Task: estimate the r²SCAN result for Hg incorporated on the Ag sublattice (HgAg) in Ag1 Au1 Cu2 Sn2 (C2/c, No. 15) (site fraction 1/6).
Answer: density of states within about 0.4 eV of the Fermi level 0.317 states/eV per atom

Q: What does TM give for Ti2Nb5Mo (I4/mmm)?
A: The density of states within about 0.4 eV of the Fermi level is 1.449 states/eV per atom.